Calculated properties

amorphous InGaZnO4 of low density (5.53 g/cm³), O atom (bonded to 2 In and 2 Zn; 3.33 Å from the defect) at an O vacancy (charge 0; the missing O was bonded to 3 In and 1 Ga; nearest metals In at 1.7 Å, Ga at 1.8 Å, In at 2.4 Å, In at 2.6 Å and Zn at 3.3 Å) / r2SCAN (remark: not checked against measurements; a learned potential made the glass; with the core hole its sign may differ) / ΔE_B(O 1s, initial state) with respect to the pristine-film O average: -0.23 eV / initial-state O 1s core-level shift (CLS) from the same atom's binding energy in the pristine structure: 0.12 eV